Q: What does PBEsol on HSE06 bands + spin-orbit coupling give for AlH3 [R-3c] (at 20 GPa)?
A: The electron mobility at 300 K (mean over directions) is 383.0 cm²/(V s), the electron mobility at 300 K (in the basal plane) is 177.4 cm²/(V s), the electron mobility at 300 K (along c) is 794.2 cm²/(V s), the hole mobility at 300 K (mean over directions) is 233.3 cm²/(V s), the hole mobility at 300 K (in the basal plane) is 242.2 cm²/(V s) and the hole mobility at 300 K (along c) is 215.5 cm²/(V s).

Q: What does PW91 give for zinc blende gallium(III) phosphide [F-43m, no. 216] (remark: doubtful)?
A: The mean electron mass is 0.32 m_e.
Experiment gives it an electron mass of 0.35 m_e (zincblende, X minimum).